DFT results

| formula | case | theory | result |
|---|---|---|---|
| third transition state in the aqueous oxidation of the Ge-Ge bond of Ge(OH)3-GeH3 (a cluster model of germanium) by peracetic acid with HF | 3 further explicit waters, etchant at 1 mol/L, its parts already together, multistep oxidation; at this point: Ge-O forms | ωB97M-V/SMD//B3LYP-D4 | WBI of the Ge–Ge bond to the leaving group 0.90; IAO partial charge of the central Ge 1.33 e; charge of the departing Ge atom in the intrinsic atomic orbital basis 0.33 e; Ge-O Wiberg bond order (forming bond) 0.13 |
| Ge(OH)₂F–GeH₃ molecule in water | prior to attack on the bond marked by the dash | ωB97M-V/SMD//B3LYP-D4 | WBI of the Ge–Ge bond to the leaving group 0.90; IAO partial charge of the central Ge 1.41 e; charge of the departing Ge atom in the intrinsic atomic orbital basis 0.30 e; E(HOMO) -10.371 eV; LUMO energy (may be a diffuse state) 0.717 eV |